Simulation summary

Formula; Case; Theory; Shortest bond of Cr (at its best place at the wall) [Å]; Bader charge of Cr (at its best place at the wall) [e]; Magnetic moment of Cr (at its best place at the wall) [μB]; Shortest bond of Cr (in its preferred domain) [Å]; Bader charge of Cr (in its preferred domain) [e]; Magnetic moment of Cr (in its preferred domain) [μB]
Cr_Al substitutional defect at the 180° DW on (11-20) in wz-AlN; wall: armchair IDB, defect charge: 0, wall area per defect: 107 Å²; r²SCAN+rVV10; 1.94; 1.59; 2.61; 1.95; 1.59; 2.60
Cr_Ga substitutional defect at the 180° DW on (10-10) in wz-GaN; IDB* boundary (zigzag), defect carrying charge 0, sheet density of one defect per 99 Å²; r²SCAN+rVV10; 1.96; 1.59; 2.65; 1.95; 1.60; 2.63